When a defect pair of fluorine incorporated on the carbon sublattice and vanadium incorporated on the silicon sublattice in 4H-SiC (4H polytype, charge -1, spin 3/2, on the hexagonal site of Si and the quasi-cubic site of C, about Cs symmetry, nucleus: Si with 4 C at 1.84 to 1.91 Å, 3.17 Å from the atom with the most spin, mean of 2 alike) is calculated with HSE06 (remark: the isotropic part lacks core polarization), the Fermi-contact hyperfine coupling a for silicon-29 is -8.82 MHz and the anisotropic part b of the silicon-29 hyperfine interaction (where A∥ = a + 2b) is -0.71 MHz.